First-principles data

When interstitial H near the interface of HfO2/SiO2 on Si(001) (model 2) (0.6 Å into the Si from interface 4, the lower (001) face of Si against SiO2, bonded to 1 O at charge +1, bonded to 1 Hf + 1 Si at charge -1) is calculated with r²SCAN (remark: one site in one model; its depth differs with its charge; the same calculation in HSE06 missed its lab check), the effective correlation energy U_eff at charge state 0 is -1.41 eV.
We ran optB88-vdW//rev-vdW-DF2 on the reaction HCOOH* → CHOH* + O* on Ru(10-15) precovered with 1.2 dmbd per nm² (1.69 nm² cell, dmbd: 2,3-dimethylbutadiene) (remark: the same calculation in rev-vdW-DF2 missed its lab check on clean surfaces' barriers; the clean surface was searched harder than the layer; the clean surface's cell may differ in width) and found that its ΔETS relative to the clean surface (gas-phase reference for both) is -0.07 eV.